{"formula": "amorphous SiO2 with 4.1 OH per nm²", "case": "reaction [C5H13O2Si]* + Ru(dmbd)(CO)3 → [C5H13O2Si]Ru(dmbd)(CO)2* + CO (Ru(dmbd)(CO)3 = tricarbonyl(2,3-dimethylbutadiene)ruthenium) at a full inhibitor layer of trimethoxy(propyl)silane (bound by Si(nPr)(OMe)3 + H* → SiC5H13O2* + CH4O; 2.8 per nm²), less one molecule per cell,, 1.45 nm² cell, gas at 10 Pa", "xc": "transition-state theory on optB88-vdW//r2SCAN+rVV10", "remark": "not checked against measurements; an unconfirmed saddle; one patch of a glass that a learned potential made; the slab has a lower form; with estimated vibrations", "Arrhenius activation energy E_a with the adsorbed state as initial state, T = 250 °C [eV]": 2.02, "base-10 logarithm of the unimolecular rate constant from the adsorbed state in s⁻¹ at 250 °C": -8.4, "log10 of the reverse rate constant in s⁻¹ at 250 °C": 11.5, "log10 of the probability of reaction per gas-surface collision at 250 °C": -16.5}
{"formula": "glassy InGaZnO4", "case": "H atom (neighbours Zn at 1.75 Å (which has 4 O); nearest O at 2.52 and 2.56 Å) with the most spin in its sphere at interstitial H (charge 0; as H on metal; nearest metals Zn at 1.8 Å, Zn at 2.3 Å, In at 3.2 Å, Ga at 3.2 Å and In at 3.3 Å)", "xc": "HSE06 on r2SCAN geometries", "remark": "a learned potential made the glass; the structure isn't a minimum in HSE06; this form is never the stable one in HSE06", "N_s↑ − N_s↓ in the atom's PAW sphere [electrons]": 0.293}
{"formula": "M-phase (P21/c) HfO2 (110) film with 8 layers of metal ions and vacuum on both sides", "case": "nothing adsorbed on either face", "xc": "HSE06 on r2SCAN+rVV10 geometries", "remark": "not checked against measurements; the k-mesh can miss a band edge", "IP (average of both sides) [eV]": 6.76, "average electron affinity (EA) of the top and bottom surfaces [eV]": 1.57, "computed bandgap (counting any surface states) [eV]": 5.19}
{"formula": "Al2O3 with an amorphous structure", "case": "reaction Al-O + CH3OH → Al-OCH3 + H-O of one molecule with one Al-O bond, at one representative 1.81 Å Al–O bond, attacked Al coordinated by 4 O, leaving O by 4 Al at 105°, 106° and 109° to that bond", "xc": "transition-state theory on r2SCAN+rVV10", "remark": "not checked against measurements; a learned potential made the glass; other bonds change too; the search is unsure in glasses with a metal; includes the molecule's move from another atom, where it may react more easily; a higher saddle may lie on the way; no tunnelling or back reaction", "log10 of the reaction rate constant k in s⁻¹ at 400 °C, starting from the molecular precursor state beside the bond": 2.6, "log10 of the reaction rate constant k in s⁻¹ at 900 °C, starting from the molecular precursor state beside the bond": 7.1}
{"formula": "CHC adsorbed on Ru(0001)", "case": "supercell area of 1.02 nm²", "xc": "optB88-vdW//rev-vdW-DF2", "average formation energy per adsorbed species at 1.0 per square nanometre, relative to CH4 and H2 in the gas phase [eV]": 1.96, "average formation energy per adsorbed species at 2.9 per square nanometre, relative to CH4 and H2 in the gas phase [eV]": 2.03, "average formation energy per adsorbed species at 3.9 per square nanometre, relative to CH4 and H2 in the gas phase [eV]": 2.09, "average formation energy per adsorbed species at 4.9 per square nanometre, relative to CH4 and H2 in the gas phase [eV]": 2.25, "average formation energy per adsorbed species at 5.9 per square nanometre, relative to CH4 and H2 in the gas phase [eV]": 2.35, "average formation energy per adsorbed species at 6.9 per square nanometre, relative to CH4 and H2 in the gas phase [eV]": 2.49}
{"formula": "H/Si(100)-(2×1) (two H per dimer, one on each atom)", "case": "one impact of a neutral 25 eV Ar atom, incident along the normal, on a line that passes 0.35 Å from H 1.4 Å above the top and 0.28 Å from Si at the top, slab at 0 K", "xc": "PBEsol on r2SCAN geometries", "remark": "not checked against measurements; a longer run might end differently; one trajectory, not a mean", "total-energy difference, final state (relaxed slab, departed species at rest) minus initial state (undisturbed slab, free projectile) [eV]": 2.40}